DFT results

tetragonal Sr$_2$TeS (P4/mmm, No. 123) by PBEsol → cell volume per atom 32 A^3/atom
tetragonal Al$_2$HfMg (P4/mmm, No. 123), $\mathrm{Mg_{Hf}}^{0}$, 32-atom simulation cell by r2SCAN → electronic DOS in a window of about ±0.4 eV centered on the Fermi energy 0.321 states/eV per atom